Calculated properties

gas-phase ion-pair formation e⁻ + ZrCl3(StBu) → ZrCl2(StBu)⁺ + Cl⁻ + e⁻ by r2SCAN-D4//ωB97X-D3(BJ) (remark: not checked against measurements) -> 0 K thermochemical limit for the reaction 7.99 eV
surface dissociation step CH<sub>2</sub>CHCC* + * → CHCHCC* + H* on Al/Rh-terminated RhAl(110) by rev-vdW-DF2 (remark: not checked against measurements) -> reaction energy for separately adsorbed reactants and products -0.05 eV
bcc Mo(110) / 4 atomic planes of bcc Ta(110) / hcp Ru(0001) junction, bottom/middle/top, surface cell ratio 5:5:6, ε<sub>max</sub> = 2.6%, in-plane rotation of close-packed rows between adjacent crystals 0° (lower interface), 19° (upper interface) by RPBE (remark: the same calculation in r2SCAN missed its lab check; an idealized interface) -> work of adhesion (between the lower Mo and the Ta) 5.25 J/m², Ta/upper Ru interface work of adhesion 4.36 J/m^2
α-GaN, point defect Cu<sub>Ga</sub>, μ<sub>tot</sub>(q = +1) = 3 μB, μ<sub>tot</sub>(q = 0) = 2 μB by HSE06 (remark: such values missed their lab check) -> 0 K emission peak width (FWHM) for capture of a CBM electron by the +1 charge state 0.34 eV